{"formula": "amorphous indium gallium zinc oxide with an atomic ratio of In:Ga:Zn = 1:3:6", "case": "O atom (bonded to 1 Ga and 3 Zn; 2.85 Å from the defect) at interstitial H (charge -1; as H on metal; nearest metals Zn at 1.6 Å, Ga at 2.4 Å, Zn at 2.8 Å, Zn at 2.9 Å and Zn at 3.0 Å)", "xc": "DFT-r2SCAN", "remark": "such values missed their lab check; a learned potential made the glass; usually not the lowest form at this charge", "¹⁷O quadrupole coupling C_Q (eQV_zz/h) [MHz]": 2.16, "electric field gradient asymmetry parameter": 0.59}
{"formula": "a-InZnO (In:Zn = 1:3)", "case": "O atom (bonded to 2 In and 2 Zn; 3.22 Å from the defect) at an O vacancy holding one H (charge +1; as H on metal; the missing O was bonded to 1 In and 3 Zn; nearest metals Zn at 1.9 Å, In at 2.1 Å, Zn at 2.3 Å, Zn at 2.8 Å and Zn at 3.2 Å)", "xc": "LAK on r2SCAN geometries", "remark": "such values missed their lab check; a learned potential made the glass", "¹⁷O quadrupole coupling C_Q (eQV_zz/h) [MHz]": -2.67}
{"formula": "amorphous InGaZnO4", "case": "O atom (bonded to 3 In and 1 Ga; 3.30 Å from the defect) at interstitial H (charge -1; as a hydroxyl; nearest metals Zn at 2.2 Å, Ga at 2.4 Å, Ga at 2.6 Å, In at 2.7 Å and Ga at 3.1 Å)", "xc": "DFT-r2SCAN", "remark": "such values missed their lab check; a learned potential made the glass; the structure isn't a minimum in HSE06; metals trap two of the electrons, and in HSE06 such forms are almost never as stable as charge +1; includes a lasting rearrangement of the glass", "¹⁷O quadrupole coupling C_Q (eQV_zz/h) [MHz]": 2.43, "electric field gradient asymmetry parameter": 0.63}
{"formula": "amorphous indium gallium zinc oxide with an atomic ratio of In:Ga:Zn = 1:3:2", "case": "O atom (bonded to 1 In and 2 Ga at 1.82 to 2.25 Å), pristine, quenched model 1", "xc": "HSE06 on r2SCAN geometries", "remark": "such values missed their lab check; a learned potential made the glass", "¹⁷O quadrupole coupling C_Q (eQV_zz/h) [MHz]": 5.09}
{"formula": "amorphous In-Ga-Zn oxide (In:Ga:Zn = 5:1:6)", "case": "O atom (bonded to 1 In, 1 Ga and 2 Zn; 2.82 Å from the defect) at an O vacancy (charge 0; the missing O was bonded to 1 In, 1 Ga and 1 Zn; nearest metals Zn at 1.5 Å, Ga at 1.7 Å, In at 2.7 Å, Zn at 3.2 Å and Zn at 3.4 Å)", "xc": "LAK on r2SCAN geometries", "remark": "such values missed their lab check; a learned potential made the glass; it may ionize in a larger cell", "¹⁷O quadrupole coupling C_Q (eQV_zz/h) [MHz]": 2.40}
{"formula": "a-InZnO (In:Zn = 1:5)", "case": "O atom (bonded to 4 Zn; to 5 Zn without the defect; 3.43 Å from the defect) at an O vacancy holding one H (charge +1; as H on metal; the missing O was bonded to 4 Zn; nearest metals Zn at 1.9 Å, Zn at 2.0 Å, Zn at 2.0 Å, Zn at 2.8 Å and Zn at 3.1 Å)", "xc": "LAK on r2SCAN geometries", "remark": "such values missed their lab check; a learned potential made the glass; the sign means little, as η is near 1", "¹⁷O quadrupole coupling C_Q (eQV_zz/h) [MHz]": -2.66}
{"formula": "a-InGaO (In:Ga = 1:1)", "case": "O atom (bonded to 2 In and 1 Ga; 3.81 Å from the defect) at an O vacancy (charge 0; the missing O was bonded to 4 In; nearest metals In at 1.7 Å, In at 2.1 Å, In at 2.5 Å, In at 2.6 Å and Ga at 3.8 Å)", "xc": "HSE06 on r2SCAN geometries", "remark": "such values missed their lab check; a learned potential made the glass; includes a lasting rearrangement of the glass", "¹⁷O quadrupole coupling C_Q (eQV_zz/h) [MHz]": -3.99}
{"formula": "amorphous Ga2O3", "case": "O atom (bonded to 3 Ga at 1.85 to 2.01 Å) (the lower in coupling of 2 such), pristine, quenched model 2", "xc": "LAK on r2SCAN geometries", "remark": "such values missed their lab check; a learned potential made the glass; the sign means little, as η is near 1", "¹⁷O quadrupole coupling C_Q (eQV_zz/h) [MHz]": 3.63}